Calculated properties

rVV10 predicts that CCl3F3Si (C2/m) (+0.8% uniaxial strain along [100]) has a hole mass (harmonic mean over directions) of 2.457 m_e, an energy relative to the unstrained cell of 0.063 meV/atom and a uniaxial stress, positive in tension of 0.123 GPa.